Simulation summary

Co1 Ir2 Sc1 [P4/mmm]; r²SCAN; calculated band gap 0.00 eV